Simulation summary

Ga4PAs2Sb [Cm] by PBEsol => volume per atom 23.4 A^3/atom
monoclinic cadmium metastannate (CdSnO3) [C2/m], (100) face, 11.6 Å slab by r2SCAN => electron affinity χ 6.00 eV
Cu2InAlO4 [P-3m1] by PBEsol => lattice constant a 3.068 Å, lattice parameter c 11.58 Å
monoclinic ordered Al0.5Ga1.5O3 [Cm] by PBEsol => crystal density 5.389 g/cm³, mean nearest-neighbor separation 1.857 Å, lattice constant a 12.15 Å, cell parameter along the b axis 3.006 Å, lattice parameter c 5.774 Å, lattice angle β of the conventional cell 104.0 degrees